When the (311) surface of CrRh3 [Pm-3m] (4.5 Å film) is calculated with PBEsol+SOC, the work function is 5.02 eV.
When a (10-11)-oriented slab of Ag2Pt (approx. thickness: 11 Å, orientation: {511} (parent cubic basis), substitution: Cu for outermost Ag) is calculated with DFT-HSE06, the work function is 4.68 eV.
When a sheet of Sn2Te3 [Pnma] (2 layers) is calculated with SCAN, the work function is 4.95 eV.
When the (110) surface of Pd8ZnIn2 [C2/m] (7.8 Å film) is calculated with r2SCAN+SOC, the work function is 4.47 eV.
We ran DFT-PBEsol on the (10-11) surface of YNi6Ge6 [P6/mmm] (11.5 Å film) and found that its work function is 4.73 eV.
When the (110) surface of Ni3CuAl2 [P4/mmm] (4.1 Å film) is calculated with DFT-HSE06, the work function is 4.70 eV.
We ran DFT-r2SCAN on the (10-10) surface of PdNi3 [R-3m] (5.9 Å film) and found that its work function is 4.59 eV.
When a two-dimensional structure of Si2Te3 [P-31m, no. 162] (1-layer-thick film) is calculated with DFT-r2SCAN (remark: doubtful), the work function is 4.75 eV.
We ran DFT-HSE06 on a (110)-oriented surface of Nb2CN [Cmc21, no. 36] (12.4 Å thick film) and found that its work function is 2.84 eV.
We ran HSE12s on a (010)-oriented surface of Nb2TaHf3C6 [C2/m, no. 12] (14.4 Å thick film) and found that its work function is 3.58 eV.
We ran DFT-HSE06 on the (110) surface of Ca4Au5In [P4/mmm] (10.1 Å film) and found that its work function is 3.05 eV.
We ran DFT-r2SCAN on a two-dimensional structure of La2SeSTe4 [Amm2, no. 38] (1-layer-thick film) (remark: doubtful: the differences between the cells may be largely numerical noise or rounding) and found that its work function is 4.97 eV.
When a (10-10)-oriented surface of Al2Zr6P [P-62m, no. 189] (13.0 Å thick film) is calculated with DFT-PBEsol, the work function is 3.81 eV.
We ran optB88-vdW on the (100) surface of Ta3W2Mo [P2/m] (11.2 Å film) and found that its work function is 4.13 eV.
When a (110)-oriented slab of SnNbTiHf (film thickness ~12 Å) is calculated with DFT-r2SCAN, the work function is 4.44 eV.
We ran HSE12s on a (010)-oriented surface of La2C2O [C2/c, no. 15] (4.3 Å thick film) (remark: doubtful) and found that its work function is 1.67 eV.